Computed values

1. clean Al(111), ordered monolayer of the phosphonic acid C4H11O3P (R-PO(OH)2 → RPO3* + H2, R = butyl), 4.15 molecules/nm², 2 per cell: rev-vdW-DF2 (remark: this kind of calculation missed its lab check) monolayer thickness (from the uncoated surface's top atom to the molecules', not counting H) 6.7 Å
2. bare Ta(110), ordered monolayer of the phosphonic acid C6H7O3P (R-PO(OH)2 → RPO3H* + ½ H2, R = phenyl), 3.72 molecules per nm², 2 per cell: rev-vdW-DF2 (remark: this kind of calculation missed its lab check; a ring has leant over, and binds through its carbons) monolayer thickness (from the uncoated surface's top atom to the molecules', not counting H) 5.3 Å